Calculations on trigonal MgTlNaCl6 [P-31c] with r2SCAN yield a r2SCAN gap without the coupling of 2.89 eV. With r2SCAN, we obtain for monoclinic HgPbNa2F8 [P2/m] a r2SCAN gap without the coupling of 2.84 eV. With r2SCAN, we obtain for rhombohedral LuTlSe2 [R-3m] a r2SCAN gap without the coupling of 1.25 eV. Calculations on orthorhombic BaZnTeO3Cl2 [Pnma] with r2SCAN yield a r2SCAN gap without the coupling of 4.29 eV. In experiments on BaZnTeO3Cl2 (orthorhombic), the optical gap is 4.48 eV.